DFT results

- CoSi(100), Co/Si-terminated: cyclo[CH2CH2CH2CH2CH]* → cyclo[CH2CH2CH2CHCH]* + H*: optB88-vdW//rev-vdW-DF2 (remark: the same calculation in rev-vdW-DF2 missed its lab check) intrinsic activation energy of the surface step, from the adsorbed reactant 0.66 eV